Calculated properties

Within SevenNet-0 (machine-learned potential), Pt2Ni3Co3Fe6 in Amm2 (remark: doubtful: it relaxed to a cell whose proportions differ from the given one's by over 8%) is found to have a formation enthalpy of 0.0 eV/atom.

Within r²SCAN, SrBaSi(110) in F-43m (5.5 Å thick layer) is found to have an average distance from each atom to its closest neighbor of 3.132 Å, a geometric slab thickness excluding atomic radii of 3.213 Å and a minimum distance between any two atoms of 3.064 Å.